Simulation summary

| Formula | Space group | Functional | Shortest H–O distance [Å] | Shortest H–N distance [Å] | Shortest C–H distance [Å] | Shortest C–O distance [Å] | Shortest C–N distance [Å] |
|---|---|---|---|---|---|---|---|
| C₁₃H₁₆N₄O₅ | Cc | r²SCAN+rVV10 | 0.97 | 1.02 | 1.08 | 1.23 | 1.33 |